With ωB97M-V/SMD//B3LYP-D4, we obtain for the aqueous cleavage of the Si-N bond of Si(OSi(OH)3)(OH)2-NHSiH3 (a cluster model of nitride with silica on it) by water (helped by H3PO4) (3 extra explicit H2O, [etchant] = 1 M, associative pathway) (remark: this method missed its lab check) an electronic energy of the pre-reaction complex with respect to the separated reactants of -70.2 kJ/mol, an electronic energy of the first transition state (Si-O bond formation) relative to the separated reactants of -51.5 kJ/mol, an electronic energy change on forming the intermediate adduct from the isolated reactants of -68.8 kJ/mol, an electronic energy of the second transition state (Si–N bond breaking with hydrogen transfer) with respect to the isolated reactants of -46.2 kJ/mol and a relative electronic energy of the product complex (separated reactants set to zero) of -118.0 kJ/mol.

Calculations on a free-standing (011) film of 8 cation layers cut from polar orthorhombic (Pca21) HfO2 (polar axis c, in-plane lattice relaxed, with areas as cut, bare, faces named by its polarization as cut) with r2SCAN+rVV10 (remark: not checked against measurements; the film left that phase as it relaxed, and what it became depends on the search) yield a mean Bader charge of the cations in cation layer 1 from the face the polarization points toward of 2.61 e, a mean Bader charge of the cations in cation layer 2 from the face the polarization points toward of 2.62 e, a mean Bader charge of the cations in cation layer 3 from the face the polarization points toward of 2.63 e, a mean Bader charge of the cations in cation layer 4 from the face the polarization points toward of 2.64 e, a mean Bader charge of the cations in cation layer 5 from the face the polarization points toward of 2.64 e and a mean Bader charge of the cations in cation layer 6 from the face the polarization points toward of 2.63 e.

With r2SCAN+rVV10, we obtain for single Pd atom on freestanding 1H-MoS2 monolayer with one S vacancy in the top S layer (at the highest point of the minimum-energy path through the sheet) a signed height from the midplane of the layer, positive above of -0.39 Å, a Bader charge of Pd of -0.10 e, a local magnetic moment on the Pd atom from Hirshfeld partitioning of 0.03 μB, a net magnetic moment (spin) of 0 μB, a shortest Pd–S interatomic distance of 2.23 Å and a shortest Pd–Mo interatomic distance of 2.40 Å.

Calculations on a single hafnium solute atom on a substitutional site 0.7 Å below the (10-10) surface of ruthenium with rev-vdW-DF2 yield a signed vertical distance of Hf above the clean slab's top atoms of -0.49 Å, a displacement Δr of Hf from its nominal lattice site of 0.20 Å, a r(Hf–nearest Ru) of 2.70 Å, a Bader charge on Hf of 1.36 e and a greatest distance moved by a host atom of 0.13 Å.

With r²SCAN, we obtain for an ordered alloy with phosphorus at a site fraction x = 1/8 on the arsenic sublattice of AsGa (F-43m, No. 216) (neutral Ga8As7P supercell, space group F-43m) a lattice constant a_avg expressed for the parent unit cell of 5.642 Å and a (V_alloy − V_host) per P atom of -5.4 Å³.

Calculations on Al(CH3CH(CH2)CH3)I2 adsorbed on Al-terminated θ-CuAl2(001) with RPBE//rev-vdW-DF2 (remark: the same calculation in rev-vdW-DF2 missed its lab check on binding energies) yield a ΔG_ads (harmonic approximation, 200 °C, 10 Pa) of 0.47 eV, a ΔG_ads (harmonic approximation, 300 °C, 10 Pa) of 0.76 eV and a ΔG_ads (harmonic approximation, 400 °C, 10 Pa) of 1.05 eV.

With HSE06 on r2SCAN+rVV10 geometries, we obtain for tetragonal (P42/nmc) ZrO2 with La on 12.5% of the cation sites and compensating vacancies on 3.12% of the O sites, with the dopants filling adjacent cation planes in turn, normal to the polar phase's b axis (stress-free, Zr28La4O62 cell) (remark: the same calculation in r2SCAN+rVV10 missed its lab check; the tetragonal cell is distorted, and is tetragonal only on average) a relative energy with respect to the ferroelectric Pca2_1 phase of -30.8 meV per formula unit.

Calculations on wurtzite AlN with Y on 16.7% of the cation sites ((0001) film at -1% biaxial strain, one quasi-random Al40Y8N48 cell, uniform polarization reversal through the layered hexagonal structure) with DFT-LDA (remark: the same calculation in r2SCAN+rVV10 missed its lab check; real films switch at far lower fields) yield an Ec,int from the path's maximum slope, forward direction of 35.9 MV/cm and a backward-switching intrinsic Ec, from the steepest gradient of the energy–polarization path of 35.4 MV/cm.

Calculations on an O atom (bonded to 2 In, 1 Ga and 1 Zn; 3.86 Å from the defect) at an O vacancy (charge +2; the missing O was bonded to 1 In and 2 Ga; nearest metals Ga at 2.0 Å, In at 2.4 Å, Ga at 2.6 Å, Zn at 2.6 Å and In at 3.2 Å) in amorphous In-Ga-Zn-O (In:Ga:Zn = 1:2:1) with LAK on r2SCAN geometries (remark: such values missed their lab check; a learned potential made the glass; includes a lasting rearrangement of the glass) yield a ¹⁷O NMR quadrupolar coupling parameter C_Q of -1.64 MHz.

Calculations on gaseous TaCl5(SMe2)⁻ (doublet, anion of: pentachloro(dimethyl sulfide)tantalum) with ωB97X-D3(BJ) yield a most positive spin population of an individual chlorine atom from Hirshfeld analysis of 0.07 and a Hirshfeld spin population on the dimethyl sulfide ligand of 0.05.

With r²SCAN, we obtain for an O atom (bonded to 2 In and 2 Zn; 3.03 Å from the defect) at an O vacancy holding one H (charge -1; as H on metal; the missing O was bonded to 2 In and 2 Zn; nearest metals Zn at 1.8 Å, In at 2.0 Å, Zn at 2.3 Å, In at 2.7 Å and In at 3.7 Å) in amorphous In-Ga-Zn-O (In:Ga:Zn = 5:1:6) (remark: such values missed their lab check; a learned potential made the glass; it may ionize in a larger cell; metals trap two of the electrons, and in HSE06 such forms are almost never as stable as charge +1) a ¹⁷O NMR quadrupolar coupling parameter C_Q of -2.01 MHz and an asymmetry ηQ of the quadrupole coupling tensor of 0.53.

With r2SCAN+rVV10, we obtain for an inhibitor layer of HCOOH (bound by HCOOH + OH* → CHO2* + H2O) on amorphous SiO2 surface with an OH density of 4.1 nm⁻² (1.45 nm² supercell) (remark: this method missed its lab check on layers' densities and losses; one patch of a glass that a learned potential made; the slab has a lower form) a reaction energy per molecule for raising the grafting density from 0 to 0.7 nm⁻² of -0.04 eV, a reaction energy per molecule for raising the grafting density from 0.7 to 1.4 nm⁻² of 0.13 eV, a reaction energy per molecule for raising the grafting density from 1.4 to 2.1 nm⁻² of 0.33 eV, a reaction energy per molecule for raising the grafting density from 2.1 to 2.8 nm⁻² of 0.29 eV and a reaction energy per molecule for raising the grafting density from 2.8 to 3.4 nm⁻² of 0.40 eV.

Calculations on *CH3C + *O → *CH2C + *OH on Rh(111) with optB88-vdW//rev-vdW-DF2 (remark: the same calculation in rev-vdW-DF2 missed its lab check) yield an activation energy Ea (reference: reactants adsorbed separately) of 1.50 eV.

With optB88-vdW//r2SCAN+rVV10, we obtain for the reaction Ru(EtCp)(dmpd) → Ru(dmpd)* + EtCp* (Ru(EtCp)(dmpd) = (2,4-dimethylpentadienyl)(ethylcyclopentadienyl)ruthenium) on clean (110) facet of Mo (1.12 nm² supercell) (remark: not checked against measurements) an E(adsorbed products) − E(separated reactants) of -3.85 eV.

Calculations on OCHNCH(O)CO* dissociation to OCHNCHCO* + O* at the (111) surface of copper with RPBE//rev-vdW-DF2 yield an activation energy from the adsorbed reactant of 1.11 eV.

Calculations on the reaction Hf* + 4 F* + 2 SiBr4(g) → HfF2Br2(g) + 2 SiFBr3(g) at the added Hf atom (originally bonded to 6 F) on HfF4(100) with an extra HfF4 formula unit (1.52 nm² surface cell) with RPBE//r2SCAN+rVV10 (remark: r2SCAN+rVV10 missed its lab check on which materials etch) yield an overall reaction energy, normalized per atom removed of -0.59 eV.

Calculations on a two-atom system of uncharged Cl and Mo in free space (state: lowest found, energy reference: free atoms) with scalar-relativistic r2SCAN (remark: not checked against measurements) yield a pair potential V(r) at r = 1.2 Å of 47.79 eV, a pair potential V(r) at r = 1.3 Å of 30.33 eV, a pair potential V(r) at r = 1.4 Å of 18.87 eV, a pair potential V(r) at r = 1.5 Å of 11.01 eV, a pair potential V(r) at r = 1.6 Å of 5.638 eV and a pair potential V(r) at r = 1.8 Å of -0.447 eV.

Calculations on an O atom (bonded to 2 In and 2 Zn; 2.46 Å from the defect) at an O vacancy (charge 0; the missing O was bonded to 3 In and 1 Zn; nearest metals In at 1.7 Å, In at 2.1 Å, Zn at 2.4 Å, In at 2.7 Å and Zn at 3.1 Å) in amorphous In-Ga-Zn oxide (In:Ga:Zn = 4:2:3) with r²SCAN (remark: not checked against measurements; a learned potential made the glass; it may ionize in a larger cell; with the core hole its sign may differ) yield an initial-state oxygen 1s core-electron binding energy minus its mean value in the film without defects of -0.48 eV and an initial-state chemical shift of the O 1s XPS binding energy from the same atom's defect-free value of 0.03 eV.

With r2SCAN+rVV10, we obtain for a 2-atom Ta cluster on single-layer hexagonal BN (lowest-energy flat-lying configuration) a smallest Ta-Ta separation within the cluster of 2.26 Å, a d_min to surface N of 2.29 Å, a Q_Bader of the cluster of 0.58 e, a cluster net spin magnetic moment from Hirshfeld analysis of 0.0 μB and an energy to detach the cluster from the support with its shape held frozen (positive if bound) of 1.82 eV.

With HSE, we obtain for a nearest-neighbor N(O)–N(O) pair in bixbyite In2O3 (charge +3, spin 1/2, about C1 symmetry, nucleus: N with 1 N at 1.18 Å and 2 In at 2.34 to 2.45 Å, part of the defect, 1.18 Å from the atom with the most spin) a PAW-sphere p spin population of the atom of 0.257 electrons.

With LAK on r2SCAN geometries, we obtain for an O atom (bonded to 2 Ga and 1 Zn at 1.87 to 1.99 Å) in amorphous InGaZnO4 of low density (5.24 g/cm³) (defect-free, quenched sample 2) (remark: such values missed their lab check; a learned potential made the glass; the sign means little, as η is near 1) a ¹⁷O NMR quadrupolar coupling parameter C_Q of 3.78 MHz.

With GGA-PBEsol, we obtain for monoclinic HfO2, space group P21/c, doped with barium (3.12% of cation sites) and containing 1.56% compensating oxygen vacancies (Hf31BaO63 SQS supercell, one configuration, matched to the polar phase's (001) plane at 0% biaxial strain, own lowest-energy orientation) (remark: not checked against measurements) an orientationally averaged static dielectric constant, clamped cell of 18.6, a static permittivity normal to the film at fixed strain, with its long axis along the film's normal and its twofold axis in the film's plane of 15.8, an average high-frequency dielectric constant ε∞ of 4.97, a smallest principal static relative permittivity, strain-clamped of 15.4, an intermediate principal value of the clamped static dielectric tensor of 20.1 and a highest principal static k value at fixed strain of 20.2.

Calculations on the aqueous Si(OH)2F-CH2SiH3 + OH⁻ reaction (Si-C bond broken, SiC or SiCO cluster model) (3 extra explicit H2O, [etchant] = 1 M, associative pathway) with B3LYP-D4/C-PCM (remark: this method missed its lab check) yield a free energy difference at 25 °C between the two points that fix the ωB97M-V barrier (upper minus lower) of 139.5 kJ/mol.

With PBEsol on r2SCAN geometries, we obtain for Pt on Ti's site in TiAlN2 (I41/amd) (an ordered alloy) (remark: not checked against measurements) a Pt impurity formation energy, referenced to bulk Pt and bulk Ti of 6.79 eV.